First-principles data

formula	space group	method	remark	electron band mass [m_0]
Sb2O2Se	I4/mmm, #139	SCAN	doubtful: the gap is so narrow that the bands may be inverted	0.19
CsMgRbF4	I4mm, #107	r²SCAN+D3(BJ)	-	0.49